Calculated properties

HSE06 run on monoclinic HfO2 (P2_1/c), defect pair of a nitrogen dopant on an oxygen site and a silicon dopant on a hafnium site, charge +2, spin 1/2, on the O site with 3 Hf at a mean 2.08 Å, about C1 symmetry, nucleus: Hf with 6 O at 2.04 to 2.24 Å and 1 N at 2.22 Å, 2.22 Å from the atom with the most spin (remark: the isotropic part lacks core polarization) finished: ¹⁷⁷Hf HFC principal value A_ii (lowest in magnitude) = -9.73 MHz, principal component of A(¹⁷⁷Hf) with the second-largest magnitude = -10.1 MHz, hafnium-177 hyperfine interaction tensor eigenvalue farthest from zero = -11.8 MHz